Simulation summary

crystal	space group	system	method	surface formation energy [J/m^2]
Mo8Ta(110) surface	#139	film thickness 13.3 Å	r2SCAN+SOC	3.1